With PBEsol ΔSCF on r2SCAN+rVV10 geometries, we obtain for a surface O atom (bonded to H and 2 Zr, and to Ta of the adsorbate; 0.1 Å above the adsorbate-free surface's top heavy atom) beside the adsorbed product of the step O-H* + Ta(NtBu)(NEt2)3 → O-Ta(NtBu)(NEt2)2* + HNEt2 on hydroxylated m-ZrO2(001) slab with 7.5 bridge-bonded OH per nm² of surface (adsorbate coverage of 0.93 per nm²) (remark: its lab check passed, but had no case like this; the product may have lower forms) an E_B(O 1s) (adsorbate-free surface E_vac = 0, calibrated to one experimental line) of 536.99 eV and an O 1s binding energy shift relative to the substrate peak of 1.85 eV.
Calculations on Al on Ti's site next to a vacancy of O in tetragonal SrTiO3 (I4/mcm) (charge +2, spin 1/2, on the O site with 4 Sr and 2 Ti at a mean 2.49 Å, about C1 symmetry, nucleus: Sr with 11 O at 2.64 to 2.80 Å, 2.67 Å from the atom with the most spin) with HSE06 hybrid DFT (remark: some of the distortion may be the host's own; the isotropic part lacks core polarization) yield an isotropic HFC of ⁸⁷Sr of 6.06 MHz and an axial part (A∥ − A_iso)/2 of the ⁸⁷Sr hyperfine interaction of 0.43 MHz.
Calculations on the reaction Ir(C2H4)2(acac)* → Ir(C2H4)(acac)* + C2H4* on Ir(111) precovered with 5.6 NH per nm² (1.61 nm² cell, acac: acetylacetonate) with harmonic transition-state theory on r2SCAN+rVV10//rev-vdW-DF2 (remark: the same calculation in rev-vdW-DF2 missed its lab check on clean surfaces' barriers; the layer has a lower arrangement that the search missed; the layer rearranges into a higher form than its reference, and a lower one may exist; the search may have missed a lower arrangement of the layer; any barrier to entering the layer is left out; may be too fast, as any rise to the separated fragments isn't counted) yield a log10 of the unblocked reaction probability per gas-surface encounter at 300 °C (no blocking by the layer) of 0.0.
With HSE06 hybrid DFT, we obtain for Si-site Be next to Si-site vanadium in 4H-silicon carbide (energetically preferred configuration in each charge state) (remark: not checked against measurements) a change in charged-state formation energy at E_F = VBM, q = -2, hydrostatic ΔV/V = -1.5% of 61 meV, a change in charged-state formation energy at E_F = VBM, q = -2, hydrostatic ΔV/V = +1.5% of -65 meV, a formation energy at -2% (001) biaxial strain relative to the unstrained crystal, charge state -2, Fermi level at the valence band maximum of 74 meV, a formation energy at +2% (001) biaxial strain relative to the unstrained crystal, charge state -2, Fermi level at the valence band maximum of -493 meV, a change in defect formation energy at -1% strain under uniaxial stress along [100] for charge state -2, most favorable orientation, Fermi level at the VBM of -89 meV and a change in defect formation energy at +1% strain under uniaxial stress along [100] for charge state -2, most favorable orientation, Fermi level at the VBM of -139 meV.
With r2SCAN with semicore states, we obtain for an In atom (bonded to 5 O at 2.06 to 2.17 Å) in a-In-Ga-O (cation ratio In:Ga = 2:1) (no defects, quench #6) (remark: such values missed their lab check, which had only other elements; a learned potential made the glass) a C_Q (e²qQ/h) of ¹¹⁵In of -287 MHz.
With r2SCAN ΔSCF on r2SCAN+rVV10 geometries, we obtain for a C atom (bonded to N and 2 C; C-N 1.36 Å, C-C 1.40 to 1.41 Å) of intact adsorbed benzotriazole on clean (101) face of TiO2 in the anatase structure (adsorbate coverage of 0.86 per nm²) (remark: its lab check passed, but had no case like this) an E_B(C 1s) (adsorbate-free surface E_vac = 0, calibrated to one experimental line) of 291.02 eV.
Calculations on Ga-site Ir (IrGa) in gallium phosphide (μ_tot(q = +2) = 0 μB, μ_tot(q = +1) = 1 μB) with HSE06 hybrid DFT (remark: such barriers missed their lab check, and real ones can be far lower) yield a classical h⁺ capture barrier (CCD curve crossing, q_initial = +1) of 0.00 eV and a hole capture barrier from Marcus theory (initial charge state +1) of 0.00 eV.
Calculations on a short-circuited Ru(0001)/Hf0.5Zr0.5O2(111)/Ru(0001) capacitor with a polar Pca2_1 film (6 cation planes thick, ordered alloy, hcp Ru strained to fit the film, abrupt single-domain model, polarization counted from cubic fluorite, with Sn in place of all the outermost cations at its top interface, polarized away from the top interface) with LDA on r2SCAN+rVV10 geometries (remark: not checked against measurements; the film became distorted at an interface) yield a top-interface n-type SBH change from its stoichiometric value of 0.65 eV.
With rev-vdW-DF2, we obtain for out-diffusion of F at the CsCl-type RuSi(110) surface terminated by both Ru and Si (7 F* per cell, areal density 9.6 nm⁻², weakest-binding F emerging from its minimum-energy site ≤ 2.15 Å deep to its minimum-energy surface site, other F* staying adsorbed) (remark: not checked against measurements; a host atom moved far off its site; metastable, as a structure with a displaced host atom lies over 1 eV lower; the saddle leads to a state with a displaced host atom; not the effective barrier, as the route passes a lower minimum that would trap the atom) an energy of the saddle point relative to the starting site, without zero-point energy of 0.18 eV.
With HSE06 hybrid DFT, we obtain for amorphous indium gallium oxide (In:Ga = 1:2 in atomic ratio) with interstitial oxygen (where the defect of charge 0 is a peroxide species, first O coordinated to Ga at 1.95 Å and In at 2.18 Å, second to In at 2.14 and 2.15 Å, E_F at the bottom of the conduction band, with respect to 1/2 O2) (remark: a learned potential made the glass; not checked against measurements, and a related check on crystals missed; one site in one model; includes a lasting rearrangement of the glass) an E_f (q = -2) of -1.46 eV.
Calculations on the elementary step *Si(CH3)3(OC(CH3)(CHC(CH3)(O))) → *Si(CH3)2(OC(CH3)(CHC(CH3)(O))) + *CH3 over Ni(111) with RPBE//rev-vdW-DF2 (remark: not checked against measurements) yield a ΔE of reaction with adsorbates at infinite separation of 0.10 eV.
With r2SCAN+rVV10, we obtain for initially bare Nb(110), after adsorbing 26.1 O per nm² (0.92 nm² cell) (remark: a rebuilt layer, which a real surface needn't reach) a number of broken back bonds per cell of 12.
With r2SCAN+rVV10//rev-vdW-DF2, we obtain for SiH2I2 adsorbed on Si-terminated PtSi(011) (axes b < a < c) precovered with 4.4 PF3 per nm² (surface cell area 1.58 nm²) (remark: the same calculation in rev-vdW-DF2 missed its lab check on clean surfaces; the layer has a lower arrangement that the search missed; the search may have missed a lower arrangement of the layer; it binds differently on the clean surface) a shift in adsorption energy vs. the clean surface (positive if weaker) of 0.15 eV.
Calculations on an O atom (bonded to 2 Ga and 1 Zn; 3.15 Å from the defect) at an O vacancy (charge +2; the missing O was bonded to 2 Ga and 1 Zn; nearest metals Zn at 1.6 Å, Ga at 2.2 Å, Ga at 2.6 Å, Zn at 3.2 Å and Ga at 3.3 Å) in a-Ga-Zn-O (cation ratio Ga:Zn = 1:1) with HSE06 on r2SCAN geometries (remark: such values missed their lab check; a learned potential made the glass; includes a lasting rearrangement of the glass) yield a ¹⁷O C_Q of 4.90 MHz.
Calculations on a single Cl atom inserted into amorphous Ta4N5 (one cell, most stable site, distances to neighboring Ta atoms 2.43, 2.57, 2.72 and 3.11 Å, without ZPE correction) with RPBE on rescaled r2SCAN geometries (remark: not checked against measurements; a cell of the glass isn't fully settled; a most stable site has a host atom moved to another place, and a lower one may have been missed; a learned potential made the glass) yield a solution energy E_sol at the lowest-energy site (per atom, referenced to Cl2 gas) of -0.57 eV.
With RPBE, we obtain for 4-atom Fe nanocluster on bare Si-Co-Si-terminated CoSi2(111) (without surface reaction) (remark: the same calculation in r2SCAN+rVV10 missed its lab check; its magnetic state differs between methods; the flat form isn't level) an E(heaped or upright) − E(flat-lying) of 2.94 eV.